First-principles data

Formula; Case; Method; Remark; Vibrational frequency in the harmonic approximation [cm-1]
α-cristobalite SiO2(101) slab bearing 4.9 single silanols (≡Si-OH) per square nanometer of surface; "band of the O-H stretch of weakly hydrogen-bonded OH bonded to Si (the higher in wavenumber of 2 such; one mode per cell) at the reacting site after the step O-Hf(C5H5)(OH)2* + H2O → O-Hf(OH)3* + CpH (earlier: HfCp(NMe2)3 binds at O-H and loses NMe2 as HNMe2, then H2O replaces the grafted group's NMe2 with OH, releasing HNMe2 (twice)), cell covering 1.6 square nanometres"; rev-vdW-DF2; "such values missed their lab check in r2SCAN+rVV10; the product may have lower forms"; 3614